DFT results

- Mn6RuIr (P4/m): r²SCAN principal EFG component V<sub>zz</sub> at the Ru site -0.30 ×10²¹ V/m², absolute value of the nuclear quadrupole coupling constant of ruthenium 3.39 MHz, Ru NQR frequency ν<sub>NQR</sub> (highest line) 1.02 MHz, principal EFG component V<sub>zz</sub> at the Ir site 1.06 ×10²¹ V/m², electric field gradient asymmetry η at the iridium nucleus 0.00
- TlAuUS<sub>3</sub> (Cmcm): r²SCAN+rVV10 principal EFG component V<sub>zz</sub> at the Au site -37.2 ×10²¹ V/m², electric field gradient asymmetry η at the gold nucleus 0.25, absolute value of the nuclear quadrupole coupling constant of gold 492 MHz, Au NQR frequency ν<sub>NQR</sub> (highest line) 249 MHz
- Sr<sub>3</sub>NiAu (C2/m): r²SCAN principal EFG component V<sub>zz</sub> at the Au site -5.75 ×10²¹ V/m², electric field gradient asymmetry η at the gold nucleus 0.26
- Sc<sub>4</sub>MgIr<sub>2</sub>Ga (R-3m): r²SCAN principal EFG component V<sub>zz</sub> at the Ir site -1.15 ×10²¹ V/m², electric field gradient asymmetry η at the iridium nucleus 0.00
- AgAuP<sub>3</sub> (C2/m): r²SCAN principal EFG component V<sub>zz</sub> at the Au site -55.4 ×10²¹ V/m², electric field gradient asymmetry η at the gold nucleus 0.11, absolute value of the nuclear quadrupole coupling constant of gold 733 MHz, Au NQR frequency ν<sub>NQR</sub> (highest line) 367 MHz
- Sr2AuAs2 (C2/m): r²SCAN+rVV10 principal EFG component V<sub>zz</sub> at the Au site 44.5 ×10²¹ V/m², electric field gradient asymmetry η at the gold nucleus 0.25, absolute value of the nuclear quadrupole coupling constant of gold 589 MHz, Au NQR frequency ν<sub>NQR</sub> (highest line) 297 MHz
- Pd<sub>2</sub>PtCu<sub>4</sub> (Immm): r²SCAN principal EFG component V<sub>zz</sub> at the Pt site -9.51 ×10²¹ V/m², electric field gradient asymmetry η at the platinum nucleus 0.02
- Y<sub>6</sub>AuIn<sub>5</sub> (Cmmm): r²SCAN principal EFG component V<sub>zz</sub> at the Au site 2.12 ×10²¹ V/m², electric field gradient asymmetry η at the gold nucleus 0.91, absolute value of the nuclear quadrupole coupling constant of gold 28.1 MHz, Au NQR frequency ν<sub>NQR</sub> (highest line) 15.8 MHz